Within DFT-HSE06, CsTlRu₂O₈ [C2/m] is found to have a computed bandgap energy of 0.79 eV.
Pd4PtCu5 [P4/mmm] was studied in DFT-r2SCAN, where its computed bandgap energy equals 0.00 eV.
Within DFT-HSE06, C24H22Cu2I2N4 [P-1] is found to have a computed bandgap energy of 3.31 eV.
SrYInBr₆ [P-31c] was studied in DFT-HSE06, where its computed bandgap energy equals 3.77 eV.
Within DFT-HSE06, Mg₂Pt₂Ge [C2/c] is found to have a computed bandgap energy of 0.00 eV.
Within DFT-HSE06, greenockite (CdS) is found to have a computed bandgap energy of 2.23 eV. Experimentally, CdS (P63mc) has a band gap of 2.4 eV (bulk).
LaAlO3 [I4/mcm] was studied in DFT-HSE06, where its computed bandgap energy equals 4.94 eV. Measurements on LaAlO3 (perovskite) find a band gap of 5.6 eV (d-state bandgap).
Co₈Pt₃ [C2/m] was studied in DFT-r2SCAN, where its computed bandgap energy equals 0.00 eV.
Within DFT-HSE06, AgCuV₂O₆ [C2/c] is found to have a computed bandgap energy of 2.00 eV.
Within DFT-HSE06, Na₂Fe(PO₄)F [Pbcn] is found to have a computed bandgap energy of 3.68 eV.
Within DFT-r2SCAN, Sr₂PdCu₄Si₃ [P-4m2] is found to have a computed bandgap energy of 0.00 eV.
Ba₂Cu₂Te₄O₁₁Br₂ [P-1] was studied in DFT-HSE06, where its computed bandgap energy equals 2.99 eV.
Within DFT-HSE06, EuZr₄S₈ [R-3m] is found to have a computed bandgap energy of 0.00 eV.
Fe2Ti2O7 [C2/m] was studied in DFT-HSE06, where its computed bandgap energy equals 3.66 eV. Measurements on Fe2Ti2O7 (phase not stated) find an optical gap of 2.5 eV.
Within DFT-r2SCAN, Ni₄IrPd [P4/mmm] is found to have a computed bandgap energy of 0.00 eV.
NbMoGe [Pnma] was studied in DFT-r2SCAN, where its computed bandgap energy equals 0.00 eV.